DFT results

Within DFT (r2SCAN), CsAl(SeO₄)₂ (P3̄) is found to have an electrons per atom (filled shells, O 2p) of 4.9 and a band centre from the valence band top (filled shells, O 2p) of -2.17 eV. Ba₂Pt₃CuSb₄ (P4̄m2) was studied in DFT (r2SCAN), where its electrons per atom (filled shells, Ba 5p) equals 6.0, its band centre from the Fermi level (filled shells, Ba 5p) equals -13.50 eV, its electrons per atom (filled shells, Pt 5d) equals 9.2, its band centre from the Fermi level (filled shells, Pt 5d) equals -3.44 eV, its electrons per atom (filled shells, Cu 3d) equals 9.8 and its band centre from the Fermi level (filled shells, Cu 3d) equals -2.83 eV. Within r2SCAN+rVV10, C₁₄H₁₄ClNO₆ (P1̄) is found to have an electrons per atom (filled shells, N 2p) of 3.7, a band centre from the valence band top (filled shells, N 2p) of -6.09 eV, an electrons per atom (filled shells, Cl 3p) of 5.1 and a band centre from the valence band top (filled shells, Cl 3p) of -3.33 eV. Ag₂Au₆Sn (C2/m) was studied in DFT (r2SCAN), where its electrons per atom (filled shells, Ag 4d) equals 9.9, its band centre from the Fermi level (filled shells, Ag 4d) equals -4.75 eV, its electrons per atom (filled shells, Au 5d) equals 9.8, its band centre from the Fermi level (filled shells, Au 5d) equals -4.44 eV, its electrons per atom (filled shells, Sn 5s) equals 1.7 and its band centre from the Fermi level (filled shells, Sn 5s) equals -7.41 eV. Ni₉SnGe₂ (P4/mmm) was studied in DFT (r2SCAN), where its electrons per atom (filled shells, Ge 4s) equals 1.5, its band centre from the Fermi level (filled shells, Ge 4s) equals -9.78 eV, its electrons per atom (filled shells, Ge 4p) equals 3.0 and its band centre from the Fermi level (filled shells, Ge 4p) equals -4.93 eV. ScNi₂Ga₂ (I4/mmm) was studied in DFT (r2SCAN), where its electrons per atom (filled shells, Ga 4p) equals 2.5 and its band centre from the Fermi level (filled shells, Ga 4p) equals -3.28 eV. V₅WMn₄ (P4/mmm) was studied in DFT (r2SCAN), where its electrons per atom (filled shells, V 3d) equals 3.9, its band centre from the Fermi level (filled shells, V 3d) equals -1.87 eV, its electrons per atom (filled shells, W 5d) equals 5.1, its band centre from the Fermi level (filled shells, W 5d) equals -2.46 eV, its electrons per atom (filled shells, Mn 3d) equals 5.8 and its band centre from the Fermi level (filled shells, Mn 3d) equals -2.42 eV. Within r2SCAN+U, BaW₄O₁₂ (Im3̄m) is found to have an electrons per atom (filled shells, Ba 5p) of 5.8, a band centre from the Fermi level (filled shells, Ba 5p) of -12.16 eV, an electrons per atom (filled shells, W 5d) of 3.1, a band centre from the Fermi level (filled shells, W 5d) of -5.99 eV, an electrons per atom (filled shells, O 2p) of 4.9 and a band centre from the Fermi level (filled shells, O 2p) of -4.98 eV. Within DFT (r2SCAN), CeHg₄Pb (P6/mmm) is found to have an electrons per atom (filled shells, Ce 5d) of 2.6, a band centre from the Fermi level (filled shells, Ce 5d) of -2.68 eV, an electrons per atom (filled shells, Ce 4f) of 1.3, a band centre from the Fermi level (filled shells, Ce 4f) of -0.35 eV, an electrons per atom (filled shells, Hg 5d) of 9.9 and a band centre from the Fermi level (filled shells, Hg 5d) of -7.66 eV. SrNi₃Sn₂ (P6₃/mmc) was studied in DFT (r2SCAN), where its electrons per atom (filled shells, Ni 3d) equals 9.0, its band centre from the Fermi level (filled shells, Ni 3d) equals -1.66 eV, its electrons per atom (filled shells, Sn 5s) equals 1.6, its band centre from the Fermi level (filled shells, Sn 5s) equals -7.79 eV, its electrons per atom (filled shells, Sn 5p) equals 3.3 and its band centre from the Fermi level (filled shells, Sn 5p) equals -2.94 eV. Within DFT (r2SCAN), Hf₂CuAl (Amm2) is found to have an electrons per atom (filled shells, Hf 5d) of 3.1, a band centre from the Fermi level (filled shells, Hf 5d) of -1.76 eV, an electrons per atom (filled shells, Cu 3d) of 9.6, a band centre from the Fermi level (filled shells, Cu 3d) of -3.45 eV, an electrons per atom (filled shells, Al 3p) of 2.5 and a band centre from the Fermi level (filled shells, Al 3p) of -2.61 eV. Within DFT (r2SCAN), Ba3Ag2Sn7 (Cmmm) is found to have an electrons per atom (filled shells, Sn 5p) of 3.0 and a band centre from the Fermi level (filled shells, Sn 5p) of -2.19 eV. Within DFT (r2SCAN), MgIrP (P2₁/c) is found to have an electrons per atom (filled shells, Ir 5d) of 8.2, a band centre from the Fermi level (filled shells, Ir 5d) of -3.57 eV, an electrons per atom (filled shells, P 3p) of 3.7 and a band centre from the Fermi level (filled shells, P 3p) of -5.78 eV. Zr₃MnPd₁₂ (P4/mmm) was studied in DFT (r2SCAN), where its electrons per atom (filled shells, Zr 4d) equals 2.8, its band centre from the Fermi level (filled shells, Zr 4d) equals -3.21 eV, its electrons per atom (filled shells, Mn 3d) equals 5.4, its band centre from the Fermi level (filled shells, Mn 3d) equals -3.00 eV, its electrons per atom (filled shells, Pd 4d) equals 9.3 and its band centre from the Fermi level (filled shells, Pd 4d) equals -3.08 eV. Within DFT (r2SCAN), Sr₃Au₄Sn₂ (C2/m) is found to have an electrons per atom (filled shells, Au 5d) of 9.8, a band centre from the Fermi level (filled shells, Au 5d) of -4.55 eV, an electrons per atom (filled shells, Sn 5s) of 1.7, a band centre from the Fermi level (filled shells, Sn 5s) of -7.21 eV, an electrons per atom (filled shells, Sn 5p) of 3.4 and a band centre from the Fermi level (filled shells, Sn 5p) of -2.43 eV. KTaOBr₄ (C2) was studied in r2SCAN+rVV10, where its electrons per atom (filled shells, Br 4p) equals 5.4 and its band centre from the valence band top (filled shells, Br 4p) equals -1.36 eV.